Simulation summary

| compound | symmetry | system | method | remark | result |
|---|---|---|---|---|---|
| tetragonal InGa₄P₂As₃ | I4̄m2 | - | HLE16 | - | hole effective mass mh* harmonically averaged over directions 0.173 m0 |
| monoclinic yttrium scandium oxide (YScO₄) | Cm | - | PBEsol | - | cell volume per atom 11.5 Å3/atom |
| cubic intermetallic HfWCu₄ | F4̄3m | on the lattice of HfWZn4 | HSE06 | - | magnetic moment per atom 0.64 μB per atom |
| cubic titanium magnesium carbide (Ti₃MgC) | Pm3̄m | - | r2SCAN | - | density of states within about 0.2 eV of the Fermi energy 0.556 states/eV per atom; Hill-averaged shear modulus GH 105.5 GPa; E_VRH 252.8 GPa; elastic constant C11 297.6 GPa; elastic constant C12 60.40 GPa; elastic constant C44 97.60 GPa |
| PtAu5 | Cmmm | -1.2% biaxial strain in the (100) plane | rMS-RPBEl | - | cell volume per atom 16.6 Å3/atom |
| Ga2In2As2PSb | P2 | - | SevenNet-l3i5 (machine-learned potential) | - | cell volume per atom 27.2 Å3/atom |
| hexagonal intermetallic ScGaAl | P6̄m2 | - | MS1 | - | formation enthalpy -0.55 eV atom⁻¹ |
| Ba2PbS3 | P-3m1 | - | PET-OMat-S (machine-learned potential) | - | formation enthalpy -1.56 eV atom⁻¹ |
| tetragonal intermetallic BaMg₂Cu₂ | I4/mmm | -1.5% uniaxial strain along [001] | r2SCAN | - | unit-cell edge length a 4.426 angstrom; c-axis length 12.00 angstrom; density ρ 4.423 g/cm^3; mean nearest-neighbor separation 2.831 angstrom; distance from barium to the closest atom in its first coordination shell 3.387 angstrom; d_max from Ba to its first coordination shell 3.728 angstrom |
| SrCaLa2Au | P4/mmm | - | SG4 | - | calculated band-gap energy 0.00 eV |
| orthorhombic magnesium tin arsenide (MgSnAs₂) | Pna2₁ | - | r2SCAN+D3(BJ) | doubtful | static εr 11.5 |
| tetragonal intermetallic SrZnAgSn₂ | I4̄m2 | on the lattice of SrMgAgSn2 | r2SCAN+D3(BJ) | - | calculated band-gap energy 0.00 eV |
| orthorhombic intermetallic RuPt₃ | Pmmm | on the lattice of RuIr3 | r2SCAN | - | density of states within about 0.2 eV of the Fermi energy 1.168 states/eV per atom |
| trigonal ZrSnS₂Te₂ | P3m1 | +1.5% uniaxial strain along [11-20] | HISS | - | calculated band-gap energy 0.00 eV |
| cubic intermetallic Al₂RuPd | Fm3̄m | - | optB88-vdW | - | lowest q = 0 optical phonon frequency ν_opt (minus sign if imaginary) 170.5 cm-1 |
| rhombohedral Ga₂Al₅P₄As₃ | R3m | - | PBEsol | - | calculated band-gap energy 1.08 eV |
| IrAsO4 | I41md | - | PET-OMat-S (machine-learned potential) | without LO-TO splitting | highest-frequency Γ mode without LO–TO splitting 732 cm-1 |
| tetragonal PbClBr | P4/nmm | - | r2SCAN | - | density ρ 5.767 g/cm^3; mean nearest-neighbor separation 3.097 angstrom; unit-cell edge length a 5.089 angstrom; c-axis length 7.173 angstrom; average nearest-neighbor distance at the 8-coordinate Pb site 3.114 angstrom |
| orthorhombic potassium calcium tantalum oxide (KCa₂TaO₅) | Immm | - | PBEsol | doubtful | hole effective mass mh* harmonically averaged over directions 1.929 m0 |
| orthorhombic tungsten titanium silicide (WTiSi₂) | Imm2 | - | SevenNet-l3i5 (machine-learned potential) | - | lowest q = 0 optical phonon frequency ν_opt (minus sign if imaginary) 113.9 cm-1 |
| tetragonal intermetallic Cr₃MnIn₂ | P4mm | - | MACE-MPA-0 (machine-learned potential) | - | B0 87 GPa |
| cubic cadmium titanium oxide (Cd₆TiO₈) | Fm3̄m | - | r2SCAN+D3(BJ) | - | lowest q = 0 optical phonon frequency ν_opt (minus sign if imaginary) 59.77 cm-1; ne − no 0.000 |
| cubic intermetallic TaMoNiAl | F4̄3m | - | HSE06 | without LO-TO splitting | highest-frequency Γ mode without LO–TO splitting 302 cm-1 |
| trigonal TiV₂SiC₄ | P3m1 | on the lattice of TiMo2SiC4 | HSE06 | - | density of states within about 0.2 eV of the Fermi energy 0.290 states/eV per atom |